r2SCAN with HSE06 band edges gives a cobalt substitutional on magnesium in wurtz-stannite Cu$_{2}$MgSiS$_{4}$ a ZPL (h⁺ capture at q = -1) of 1.91 eV, a relaxation energy for hole capture in charge state -1 of 0.18 eV, a mean phonon energy of the q → q + 1 hole-capture transition with q = -1 of 34 meV, a lower-bound Huang-Rhys factor for capture of a hole by the defect with charge -1 of 5.4, a classical hole capture barrier from the configuration coordinate diagram (initial charge -1) of 4.05 eV and a PL peak position for radiative hole capture by the -1 charge state of 1.73 eV.